Computed values

AM05 predicts that a neutral Al vacancy (next to 6 Al and 6 Co) in Co2Al5 (space group P63/mmc) (28-atom cell) has an electronic density of states near the Fermi level (within about 0.4 eV) of 0.432 states/eV per atom.